Computed values

monoclinic TaSnS$_2$Se$_2$ (space group P2/m), isolated sheet, 2-layer-thick film; LDA; WF 5.64 eV